Task: estimate the DFT-LDA result for a neutral Mg antisite on the La site (Mg_La) in Mg2LaAg in F-43m (64-atom cell, chemical potentials of the pure elements) (remark: doubtful: it includes the strain energy of another functional's geometry).
Answer: defect formation energy 1.41 eV

Task: estimate the SCAN result for a neutral In vacancy in Ni4CuIn in F-43m (24-atom cell, from the pure elements) (remark: not the ground state; doubtful: it includes the strain energy of another functional's geometry).
Answer: defect formation energy 2.94 eV

Task: estimate the r2SCAN meta-GGA result for a neutral O interstitial defect (O_i) in SrPt3 in R-3m (36-atom simulation cell, Sr-rich chemical potentials).
Answer: defect formation energy -0.59 eV

Q: What does r2SCAN+rVV10 give for a neutral Te vacancy (site 1 of 4) in W2MoSe2Te4 in P3m1 (36-atom cell, from the pure elements)?
A: The defect formation energy is 2.61 eV.

Q: What does DFT-LDA give for the neutral Sn vacancy (V_Sn) (site 4 of 4) in Sn4GeSi7 in Cm (36-atom cell, chemical potentials of the pure elements) (remark: doubtful: it includes the strain energy of another functional's geometry)?
A: The defect formation energy is 1.00 eV.

Task: estimate the DFT-LDA result for a neutral Te vacancy (site 2 of 4) in Sn2Ge3SeTe4 in Cm (30-atom cell, from the pure elements) (remark: doubtful: it includes the strain energy of another functional's geometry).
Answer: defect formation energy 2.74 eV

Q: What does BEEF-vdW give for a neutral Sn vacancy in MnSnSe4 in C2/m (36-atom cell, from the pure elements) (remark: doubtful: it includes the strain energy of another functional's geometry)?
A: The defect formation energy is 2.82 eV.

Q: What does MACE-MPA-0 (machine-learned potential) give for a neutral Ni vacancy in YNi3AlB in P6/mmm (36-atom cell, from the pure elements)?
A: The defect formation energy is 2.13 eV.

Q: What does r2SCAN meta-GGA give for a neutral S antisite on the Cu site (S_Cu) in Cu2Cr3SbS8 in R-3m (28-atom cell, chemical potentials of the pure elements)?
A: The defect formation energy is 2.99 eV.

Task: estimate the HSE06 hybrid DFT result for a neutral Sn antisite on the In site (Sn_In) (site 4 of 5) in MgIn12Sn3 in P4/mmm (32-atom cell, chemical potentials of the pure elements) (remark: doubtful: it includes the strain energy of another functional's geometry).
Answer: defect formation energy 0.15 eV

Task: estimate the r2SCAN+SOC result for the neutral Ti vacancy (V_Ti) in Ti2Te in I4/mmm (27-atom simulation cell, Ti-rich chemical potentials) (remark: doubtful: it includes the strain energy of another functional's geometry).
Answer: defect formation energy 0.98 eV

Task: estimate the HSE06 hybrid DFT result for the neutral Si vacancy (V_Si) in Sc3NiGa3Si2 in P31m (27-atom cell, chemical potentials of the pure elements) (remark: doubtful: it includes the strain energy of another functional's geometry).
Answer: defect formation energy 1.25 eV

Task: estimate the AM05 result for the neutral Ti vacancy (V_Ti) (site 2 of 2) in Ti2Se3 in P21/m (30-atom simulation cell, Se-rich chemical potentials) (remark: doubtful: it includes the strain energy of another functional's geometry).
Answer: defect formation energy -0.73 eV

Q: What does MACE-MPA-0 (machine-learned potential) give for the neutral Mg vacancy (V_Mg) (site 1 of 3) in Mg3Cd2Zn3O8 in P3m1 (48-atom cell, chemical potentials of the pure elements)?
A: The defect formation energy is 6.54 eV.

Task: estimate the DFT (PBEsol) result for the neutral Co vacancy (V_Co) (site 1 of 5) in IrCo14Ni in P4/mmm (32-atom cell, chemical potentials of the pure elements).
Answer: defect formation energy 2.05 eV

Q: What does PET-OMAD-S (machine-learned potential) give for a neutral N vacancy (next to 3 Al and 1 In) in In2Al3N5 in C2 (30-atom cell, from the pure elements)?
A: The defect formation energy is 3.34 eV.

Task: estimate the DFT (PBEsol) result for a neutral P-on-S antisite in Y8As3PS3 in R-3m (30-atom cell, from the pure elements).
Answer: defect formation energy 0.93 eV

Q: What does r2SCAN meta-GGA give for the neutral Co vacancy (V_Co) (next to 6 Co, 5 Ni and 1 Pd) in Co5Pd4Ni3 in Cm (36-atom cell, chemical potentials of the pure elements) (remark: doubtful: it includes the strain energy of another functional's geometry)?
A: The defect formation energy is 1.35 eV.

Q: What does r2SCAN+rVV10 give for a neutral Sb antisite on the Sn site (Sb_Sn) (6-fold site) in Ni3Sn2Sb2 in P1 (35-atom cell, chemical potentials of the pure elements) (remark: doubtful: it includes the strain energy of another functional's geometry)?
A: The defect formation energy is 0.24 eV.

Task: estimate the DFT (PBEsol) result for a neutral C vacancy in MgV4GaC2 in P-6m2 (32-atom cell, from the pure elements).
Answer: defect formation energy 3.13 eV

Q: What does HSE06 hybrid DFT give for a neutral O vacancy (site 3 of 6) in Cd3InAlO6 in R3m (33-atom cell, from the pure elements) (remark: doubtful: it includes the strain energy of another functional's geometry)?
A: The defect formation energy is 2.50 eV.

Q: What does BLYP give for the neutral Ni vacancy (Vac_Ni) in VNi in P4/nmm (32-atom simulation cell, Ni-rich chemical potentials) (remark: doubtful: it includes the strain energy of another functional's geometry)?
A: The defect formation energy is 1.12 eV.

Task: estimate the AM05 result for the neutral O vacancy (V_O) in LaOH in F-43m (24-atom cell, chemical potentials of the pure elements) (remark: doubtful: it includes the strain energy of another functional's geometry).
Answer: defect formation energy 6.22 eV

Task: estimate the LAK result for the neutral Ba vacancy (V_Ba) in Ba2PbB6O12 in R-3 (42-atom cell, chemical potentials of the pure elements) (remark: doubtful: it includes the strain energy of another functional's geometry).
Answer: defect formation energy 9.00 eV